Computed values

| formula | method | remark | result |
|---|---|---|---|
| HfGe$_2$(010) on top of CdO(100) | r²SCAN+rVV10 with HSE06 band edges | this method failed a lab check: a barrier's change between two metals on one substrate | electron barrier -1.06 eV; hole barrier 1.94 eV |
| monolayer ZrSe3 on In(101) | r²SCAN+rVV10 with HSE06 band edges | the sheet didn't stay whole; this method failed a lab check: a barrier's change between two contacts, against spectra | electron barrier 0.360 eV; hole barrier 0.864 eV |
| Sr$_2$Nb$_5$O$_9$(001) on top of rhombohedral GeTe(11-20) | r²SCAN+rVV10 with HSE06 band edges | this method failed a lab check: a barrier's change between two metals on one substrate | electron barrier 0.0492 eV |
| Pm-3m HfRu(110) on F-43m ScPtSb(110) | r²SCAN+rVV10 with HSE06 band edges | this method failed a lab check: a barrier's change between two metals on one substrate | electron barrier 0.744 eV; hole barrier 0.0330 eV |